polar tetragonal (P4mm) PbTiO₃(001) slab between the (001) faces of two short-circuited gold electrodes, 16 cation planes thick, ending in TiO2 below and PbO above, fcc Au strained to fit the film, abrupt single-domain model, polarized toward the top interface, at the interface that the polarization points toward by r²SCAN+rVV10 (remark: not checked against measurements; the electrode is strained by up to 5.7%) → areal density of contacts from the film's Pb to the electrode's Au 6.6 per nm², shortest length of contacts from the film's Pb to the electrode's Au 2.79 Å, mean length of contacts from the film's Pb to the electrode's Au 2.79 Å